Simulation summary

gas-phase ion-pair formation e⁻ + Mo(acac)2 → Mo(acac)⁺ + acac⁻ + e⁻, acac: acetylacetonato by B2GP-PLYP-D3(BJ)//ωB97X-D3(BJ) (remark: not checked against measurements) → thermochemical threshold energy at 0 K 8.19 eV
methylated a-SiO₂ (SiOCH model) with 2.8 Si-CH₃ and 1.4 OH per nm², reaction O-[C3H9Si]* + Ru(EtCp)(dmpd) → O-Ru(EtCp)* + [C3H9Si]dmpd (Ru(EtCp)(dmpd) = (2,4-dimethylpentadienyl)(ethylcyclopentadienyl)ruthenium) at a full inhibitor layer of (dimethylamino)trimethylsilane (bound by SiMe3(NMe2) + H* → SiC3H9* + C2H7N; 0.7 per nm²), cell footprint 1.45 nm², gas pressure set to 10 Pa by transition-state theory on optB88-vdW//r2SCAN+rVV10 (remark: not checked against measurements; one patch of a glass that a learned potential made; the slab may have a lower form; with estimated vibrations) → log10 of the net rate per site in s⁻¹, ignoring competing reactions (150 °C) -28.5, log10 of the net rate per site in s⁻¹, ignoring competing reactions (250 °C) -23.4, log10 of the net rate per site in s⁻¹, ignoring competing reactions (350 °C) -19.8
N interstitial in a stack of monoclinic HfO₂(001) between two TaN(001) electrodes, 2.2 Å from the outermost electrode layer at interface 1, areal density 7.5×10¹³ cm⁻² by LAK (remark: one site in one model; includes another atom's leaving its site) → number of Bader electrons that the electrode gains from the defect -0.19, Bader charge of the N atom -1.74 e
clean TiN(100) surface, reaction MoO2Cl2 → MoO2Cl* + Cl* at a full inhibitor layer of pivalic acid (bound by tBuCOOH → C5H9O2* + ½ H2; 3.9 per nm²), lateral cell area: 1.78 nm² by rev-vdW-DF2//r2SCAN+rVV10 (remark: not checked against measurements; a product has no bond to the surface, and might desorb; the reference layer relaxed to a lower form) → reaction energy (from the separated reactants to the adsorbed products) 0.98 eV